Calculated properties

According to DFT (LDA), a sheet of BN (P-6m2) (2 layers) (remark: doubtful) has an electron affinity of 1.81 eV. When BN (cubic, F-43m) is measured, the electron affinity is -0.3 eV.
According to HSE06@PBE, the (001) surface of ordered Ge$_{0.5}$Si$_{0.5}$O$_2$ (P$\bar{4}$2$_1$m) (16.7 Å film) has an electron affinity of 4.87 eV.
According to DFT-PBE, the (010) surface of ordered Si$_{0.5}$Ge$_{0.5}$ (Imm2) (5.9 Å film, hydrogen-capped) has an electron affinity of 3.25 eV.
At the DFT-PBE level, the (110) surface of germanium-I (4.0 Å film, hydrogen-capped) shows an electron affinity of 3.24 eV.
According to DFT (LDA), a two-dimensional (2D) nanosheet of Sb2 Se1 Te2 (R3m) (3 layers) (remark: doubtful) has an electron affinity of 5.42 eV.
At the hybrid DFT (HSE06) level, the (010) surface of ordered Sn$_{0.5}$Si$_{0.5}$O$_2$ (Cmmm) (9.7 Å film) shows an electron affinity of 5.20 eV.
At the DFT-PBEsol level, the (100) surface of GaAl4P5 (I-4) (17.4 Å film) shows an electron affinity of 4.64 eV.
At the DFT-PBEsol level, the (11$\bar{2}$0) surface of beta-potassium bismuth sulfide (12.3 Å film) shows an electron affinity of 2.71 eV.
According to r2SCAN+rVV10, a two-dimensional (2D) nanosheet of Sb2 Sn1 Te4 (R$\bar{3}$m) (1 layer) has an electron affinity of 4.20 eV.
According to DFT-PBE, the (11$\bar{2}$0) surface of Ge2 Se1 Sn1 Te2 (P3m1) (6.3 Å film) has an electron affinity of 4.20 eV.
According to PBE+D3(BJ), a two-dimensional (2D) nanosheet of 3R-MoSSe (R3m) (1 layer) (remark: doubtful) has an electron affinity of 3.56 eV.
According to r2SCAN+rVV10, a sheet of BAs (P63/mmc) (2 layers) has an electron affinity of 4.62 eV.
At the PBE0@PBE level, a two-dimensional (2D) nanosheet of Janus SnSSe (2 layers) (remark: doubtful) shows an electron affinity of 4.56 eV.
At the HSE06@PBE level, a two-dimensional (2D) nanosheet of Se1 Te1 W1 (Pnnm) (1 layer) shows an electron affinity of 3.03 eV.
According to PBE0, the (11-20) surface of 4H-ZnS (P63mc) (9.5 Å film) has an electron affinity of 2.69 eV. In experiments on ZnS (phase not stated), the electron affinity is 3.9 eV (300 K).
At the PBE+D3 level, the (0001) surface of beta-silicon nitride (P6$_3$/m) (5.8 Å film) shows an electron affinity of 3.91 eV. When Si3N4 (amorphous) is measured, the electron affinity is 2.1 eV.